Simulation summary

Y$_2$LaSe$_3$ [Immm] by r²SCAN+rVV10 → formation energy -2.1 eV/atom
UGaKBr$_6$ [P$\bar{3}$1c] by r²SCAN+U → formation energy -1.5 eV/atom
Cd$_2$HgCl$_6$ [C2/m] by r²SCAN+rVV10 → formation energy -1.2 eV/atom
CoMn2Ti2S8 [C2/m] by r2SCAN → formation energy -1.1 eV/atom
NaMnTiS3 [P-1] by r2SCAN → formation energy -1.3 eV/atom
Pt$_3$Ba$_2$ [Cmce] by r2SCAN → formation energy -0.9 eV/atom
ordered Cs0.5Rb0.5SnSb [P3m1, no. 156] by r²SCAN+rVV10 → formation energy -0.4 eV/atom
Sr2Pb2ErCu3O8 [P4/mmm, no. 123] by r2SCAN → formation energy -1.9 eV/atom